Simulation summary

r2SCAN run on InGaZnO4 (amorphous, quench rate = 270 K/ps), O atom (bonded to 2 In and 1 Ga; 2.26 Å from the defect) at an O vacancy holding two H (charge +2; as one H on metal and a hydroxyl; the missing O was bonded to 1 In, 1 Ga and 2 Zn; nearest metals Ga at 1.8 Å, In at 2.1 Å, Zn at 2.4 Å, Zn at 2.5 Å and In at 3.5 Å) (remark: such values missed their lab check; a learned potential made the glass) finished: nuclear quadrupole coupling constant C_Q of ¹⁷O = 4.49 MHz, EFG asymmetry parameter η = 0.69